DFT results

| Compound | Space group | System | Functional | Remark | Highest phonon wavenumber at q = 0 (without LO–TO splitting) [cm^-1] |
|---|---|---|---|---|---|
| Au3Cu5 | Cmmm | +2.4% biaxial strain in the (001) plane | r²SCAN | without LO-TO splitting | 203 |
| CuNbO3 | #12 | -1% biaxial strain in the (001) plane | PBEsol | without LO-TO splitting | 873 |
| ZnPt2In | #25 | - | PBEsol | without LO-TO splitting | 195 |
| SbAsN6 | R3 | - | PBEsol | without LO-TO splitting | 906 |
| WMo2Cr | #216 | -1.5% biaxial strain in the (001) plane | LDA | without LO-TO splitting | 276 |
| Sr4ZnCdP2As2 | #6 | - | PBEsol | without LO-TO splitting | 345 |
| Sr4BaS5 | I4/mmm | - | r²SCAN | without LO-TO splitting | 267 |
| Cu3Au-type PtCu3 | - | +2.4% biaxial strain in the (001) plane, other dimensions held | HSE06 | without LO-TO splitting | 201 |
| AgAl3 | Cmcm | - | PET-OMAD-S (machine-learned potential) | without LO-TO splitting | 302 |
| Ti5Ru | #65 | +3% uniaxial strain along [100], other dimensions held | r²SCAN | without LO-TO splitting | 250 |
| YSeO3F | #11 | -0.75% uniaxial strain along [100] | r²SCAN+D3(BJ)-ATM | without LO-TO splitting | 868 |
| MgZr2Rh | #99 | at 3 GPa | MACE-MPA-0 (machine-learned potential) | without LO-TO splitting | 252 |
| NiIn2 | #225 | -1% biaxial strain in the (001) plane | PBEsol | without LO-TO splitting | 189 |
| Ir2Cu3Al3 | #189 | - | PBEsol | without LO-TO splitting | 414 |
| YScIn2N4 | #25 | - | PET-OMat-S+D3(BJ) (machine-learned potential) | without LO-TO splitting | 573 |
| BaMg2Sb2 | #15 | - | PBEsol | without LO-TO splitting | 286 |
| ScZnCoGa | #216 | - | HSE06 | without LO-TO splitting | 276 |
| Sr2Mg2SiGe | Pmc21 | - | PBEsol | without LO-TO splitting | 267 |
| Ca2RhNiZn | Imm2 | at 3 GPa | HSE06 | without LO-TO splitting | 226 |
| Ca2PtAuN | #123 | - | SevenNet-l3i5 (machine-learned potential) | without LO-TO splitting | 802 |
| BaBiBO4 (barium bismuth oxyborate) | #12 | - | r²SCAN | without LO-TO splitting | 1286 |
| GaGe2Sb | #122 | - | r²SCAN | without LO-TO splitting | 276 |
| CaO2 (calcium dioxide) | #71 | - | r²SCAN | without LO-TO splitting | 903 |
| Li2ZrO3 | C2/c | - | r²SCAN | without LO-TO splitting | 683 |